{"formula": "FeMo3O6", "sg": "Pc", "xc": "r²SCAN+U", "mean atomic volume [Å3/atom]": 11.6}
{"formula": "RhFeO₃", "sg": "No. 194", "xc": "r²SCAN+U", "spin-spiral stabilization energy relative to the most stable collinear configuration [meV per magnetic atom]": 16.8, "magnitude of the spin-spiral wave vector q [° per nm]": 747, "pitch length of the magnetic spiral [Å]": 5, "deviation from collinearity of the nearest mutually rotated spins in the spin spiral [degrees]": 60}
{"formula": "Ba3Fe2Sc2As2O5", "sg": "I4/mmm", "xc": "r2SCAN meta-GGA", "calculated lowest direct bandgap [eV]": 0.67}
{"formula": "strontium zirconate", "sg": "No. 74", "xc": "r2SCAN meta-GGA", "electronic contribution to the dielectric constant from r2SCAN": 4.24}
{"formula": "Li2Sc3AsS4", "sg": "R-3m", "xc": "derived from the RPA on formation and cohesion (on r²SCAN's orbitals)", "mass-specific heat of formation −ΔHf/m from the RPA [kJ/g]": 5.001}
{"formula": "Fe₂MnN₃", "sg": "No. 44", "xc": "r2SCAN meta-GGA", "formation energy per atom [eV per atom]": -0.25}
{"formula": "Ru₃MnSi₄", "sg": "No. 1", "xc": "r2SCAN meta-GGA", "net magnetic moment μ [μB/atom]": 0.00}
{"formula": "Ge₃Se₇", "sg": "No. 2", "xc": "r²SCAN+rVV10", "formation energy per atom [eV per atom]": -0.23}
{"formula": "MgCN2", "sg": "Pnma", "xc": "r2SCAN meta-GGA", "electronic contribution to the dielectric constant from r2SCAN": 3.33}
{"formula": "SnZnNa₂O₄", "sg": "No. 121", "case": "(001) facet", "xc": "r2SCAN meta-GGA", "surface energy per unit area [J m⁻²]": 0.98}
{"formula": "TcFe₃O₆", "sg": "No. 155", "xc": "r²SCAN+U", "density [g/cm^3]": 5.71}
{"formula": "MnLa₃N₅", "sg": "No. 140", "case": "(101) facet", "xc": "r2SCAN meta-GGA", "surface energy per unit area [J m⁻²]": 0.96}
{"formula": "PO₂", "sg": "No. 62", "xc": "r²SCAN+rVV10", "density [g/cm^3]": 2.92, "formation energy ΔEcp relative to the most competing phases [meV/atom]": 8, "atomisation energy per atom [eV per atom]": 5.09, "observed": "PO2 (phase not stated): density 2.5 g/cm³"}
{"formula": "TaRu", "sg": "P2/m", "xc": "r2SCAN meta-GGA", "formation energy per atom [eV per atom]": -0.43}
{"formula": "HgIn2Te3I2", "sg": "C2", "xc": "r²SCAN+rVV10", "mean atomic volume [Å3/atom]": 37.7}
{"formula": "RuTlO₃", "sg": "No. 163", "xc": "r2SCAN meta-GGA", "bulk modulus B [GPa]": 32}